Computed values

[LAK on r²SCAN geometries] amorphous InGaZnO4 (cooled at 3 K/ps), O atom (bonded to 3 In at 2.10 to 2.14 Å), defect-free, quenched sample 4 (remark: such values missed their lab check; a learned potential made the glass): C_Q(¹⁷O) = 3.90 MHz